{"formula": "MgAgAs-type NiErSb", "case": "(001) in-plane biaxial strain of -0.75%", "xc": "DFT-PBEsol", "net magnetic moment [μB/atom]": 0.95}
{"formula": "Mn3TiP4O16", "sg": "Pm", "xc": "PBE+U", "net magnetic moment [μB/atom]": 0.54}
{"formula": "LiLaNi2F8", "sg": "I422", "xc": "DFT-r2SCAN", "net magnetic moment [μB/atom]": 0.33}
{"formula": "Ni3Co3Fe2", "sg": "P4mm", "xc": "DFT-PBE", "net magnetic moment [μB/atom]": 1.51}